Simulation summary

1. NbCa5N5 [#8]: DFT-HSE06 calculated band-gap energy 1.55 eV